- carbon dioxide in #60: HLE17 average electron effective mass 0.84 m_e